Calculated properties

LaMoN3 in P4mm
functional: DFT-r2SCAN
formation energy: -1.08 eV per atom

calcium copper phosphide (Ca4Cu5P6) in Cmcm
functional: DFT-HSE06
computed band gap: 0.00 eV

Ga3O3(AsO4) in R3m
functional: r²SCAN+SOC
valence spin splitting: 0.00 meV
conduction spin splitting: 0.00 meV

CsSrSbBr6 in P312
functional: r²SCAN+rVV10 shifted to the HSE06 gap
refractive index at long wavelengths: 1.89
electronic permittivity: 3.57
refractive index at 589 nm: 1.98
birefringence at long wavelengths: 0.005
birefringence at 589 nm: 0.010
Abbe number: 13

Mn4Sb3Te in P-6m2
functional: DFT-r2SCAN
mean Bader charge (Mn): 0.75 e
mean Bader charge (Sb): -0.68 e
mean Bader charge (Te): -0.94 e

Zr4NbC4 in I4/m
functional: DFT-r2SCAN
states at the Fermi level per eV per atom of its element (Zr 4d): 0.53
states at the Fermi level per eV per atom of its element (Nb 4d): 1.44
states at the Fermi level per eV per atom of its element (C 2p): 0.13

Pd-Rh-Sn compound Pd2RhSn in I-4m2
functional: DFT-r2SCAN
states at the Fermi level: 0.39 per eV per atom

LaFeCo2 in R-3m
functional: DFT-r2SCAN
reflectance (450 nm): 54 %
reflectance (550 nm): 52 %
reflectance (633 nm): 56 %
reflectance (650 nm): 57 %

rubidium actinium tantalum oxide (RbAcTa2O7) in P4/mmm
functional: DFT-r2SCAN
electron density of states mass: 1.5 m_e
effective density of conduction states at 300 K: 4.5e+19 per cm³
distance to the next conduction band: 0.03 eV
hole mass: 2.4 m_e
hole density of states mass: 5.3 m_e
effective density of valence states at 300 K: 3.1e+20 per cm³

V4AlSiC2 in P-6m2
functional: DFT-r2SCAN
colour CIELAB (L*): 73
colour CIELAB (a*): 3
colour CIELAB (b*): -2
colour CIELAB (C*): 4

β-Sr2GeN2
functional: DFT-r2SCAN
states at the Fermi level: 0.047 per eV per atom

actinium indium oxide (AcInO3) in Pnma
functional: r²SCAN shifted to the HSE06 gap
onset of direct absorption at 1 per μm: 4.34 eV
computed onset above band gap: 0.43 eV
onset of direct absorption at 10 per μm: 4.92 eV
direct absorption at 589 nm: 0.00 per μm
efficiency of an ideal solar cell 0.5 μm thick by direct absorption: 0.0 %

Co2HTeO6 in P1
functional: r²SCAN+U
field gradient Vzz (H): 3.76 ×10²¹ V/m²
field gradient's asymmetry (H): 0.07
quadrupole coupling size (H): 0.260 MHz
highest NQR line (H): 0.199 MHz
field gradient Vzz (Te): -12.6 ×10²¹ V/m²
field gradient's asymmetry (Te): 0.91

Fe-Pd-Au compound FePd4Au3 in P4/mmm
functional: DFT-r2SCAN
remark: metallic, and in good metals electrons carry most of the heat
bulk over shear modulus: 3.78
longitudinal sound speed: 4.03 km/s
transverse sound speed: 1.78 km/s
mean sound speed: 2.01 km/s
Debye temperature: 240 K
minimum lattice thermal conductivity: 0.68 W/(m K)

Y5As4Te in Immm
functional: r²SCAN+rVV10
resistivity times mean free path along worst axis: 49.2 ×10⁻¹⁶ Ω m²

Nb-W-Mo compound NbW5Mo6 in Immm
functional: DFT-r2SCAN
mean Bader charge (Nb): 0.77 e
mean Bader charge (W): -0.11 e
mean Bader charge (Mo): -0.03 e

sodium manganese vanadium sulfide (Na3MnV3S8) in R-3m
functional: DFT-HSE06
computed band gap: 0.82 eV

lithium lead bismuth chloride (LiPbBiCl6) in P-31c
functional: r²SCAN+rVV10
computed least direct gap: 3.44 eV
computed band gap with spin-orbit coupling: 2.26 eV

Ba-Ni-Pd-Zn compound BaNiPdZn in R3m
functional: DFT-r2SCAN
formation energy: -0.35 eV per atom

Sc-Hf-Ni compound ScHf2Ni9 in R-3m
functional: DFT-r2SCAN
mean Bader charge (Sc): 1.63 e
mean Bader charge (Hf): 1.54 e
mean Bader charge (Ni): -0.52 e

magnesium aluminum oxide (MgAl2O4) in P3m1
functional: DFT-r2SCAN
distance to the next valence band: 0.00 eV

Mg-Pd-Bi compound Mg2Pd5Bi in I4/mmm
functional: DFT-r2SCAN
absorption of a small sphere in water (400 to 700 nm): 19 μm²/μm³
absorption of a small sphere in water (700 to 1350 nm): 4.9 μm²/μm³

cesium palladium hydride (Cs2PdH2) in Pnnm
functional: r²SCAN+rVV10
volume: 30.5 Å³ per atom

V4ZnC2As in P-6m2
functional: DFT-r2SCAN
plasma frequency: 2.55 eV
rms Fermi velocity: 2.46 ×10⁵ m/s
resistivity times mean free path: 20.4 ×10⁻¹⁶ Ω m²
lowest plasma frequency: 2.44 eV
highest plasma frequency: 2.77 eV
resistivity times mean free path along best axis: 18.3 ×10⁻¹⁶ Ω m²

Zn-Al compound Zn3Al in Pmmm
functional: DFT-r2SCAN
field gradient Vzz (Al): 0.33 ×10²¹ V/m²
field gradient's asymmetry (Al): 0.92
quadrupole coupling size (Al): 1.18 MHz
highest NQR line (Al): 0.316 MHz

Cs2CdV2O6Cl2 in Cm
functional: DFT-HSE06
computed least direct gap: 4.32 eV
computed band gap with spin-orbit coupling: 4.17 eV

cesium neodymium telluride (CsNdTe2) in R-3m
functional: r²SCAN+rVV10
mean Bader charge (Cs): 0.76 e
mean Bader charge (Nd): 1.79 e
mean Bader charge (Te): -1.27 e

thallium protactinium plutonium selenide (Tl3PaPu2Se6) in C2/m
functional: r²SCAN+rVV10
volume: 30.0 Å³ per atom

Yb3Pd in Pnma
functional: DFT-r2SCAN
electrons per atom (filled shells, Yb 5d): 1.5
band centre from the Fermi level (filled shells, Yb 5d): -1.79 eV
electrons per atom (filled shells, Yb 4f): 13.8
band centre from the Fermi level (filled shells, Yb 4f): -0.29 eV
electrons per atom (filled shells, Pd 4d): 9.3
band centre from the Fermi level (filled shells, Pd 4d): -3.47 eV

YMo2SiC in Cmcm
functional: DFT-r2SCAN
shear modulus: 75.2 GPa
Young's modulus: 197 GPa
Poisson ratio: 0.31
density: 6.61 g/cm³
hydrostatic bulk modulus: 169 GPa
universal anisotropy index: 0.87

barium plutonium titanium oxide (Ba3PuTi2O9) in P-3m1
functional: DFT-r2SCAN
volume: 14.1 Å³ per atom

WCo7 in Fm-3m
functional: DFT-r2SCAN
mean Bader basin volume (W): 13.4 Å³
mean Bader basin volume (Co): 10.8 Å³